Computed values

crystal  space group  system  functional  remark  result
monoclinic lanthanum orthovanadate  -  Cl_{O}, 4e (0.34, 0.61, 0.02)  DFT-HSE06  -  E(0/+) - E_VBM 3.06 eV; E_CBM - E(0/+) 2.09 eV
Bi₆ZnO₇(PO₄)₂  C2, no. 5  V_{O}, 4c position, (x, y, z) = (0.03, 0.23, 0.16)  DD-RSH-CAM  further charges may be stable  E(0/2+) - E_VBM 3.47 eV; E_CBM - E(0/2+) 1.51 eV
Ba₃Al₃As₅  R-3c, no. 167  K_{Ba}, 12c position, (x, y, z) = (0, 0, 0.1)  r2SCAN+rVV10 with HSE06 band edges  -  E(-/0) - E_VBM 0.11 eV; E_CBM - E(-/0) 1.84 eV
B-Ta2O5  C2/c  Sc on Ta's site  DD-RSH-CAM  further charges may be stable  E(-/0) - E_VBM 1.57 eV; E_CBM - E(-/0) 4.14 eV; E(2-/-) - E_VBM 2.14 eV; E_CBM - E(2-/-) 3.57 eV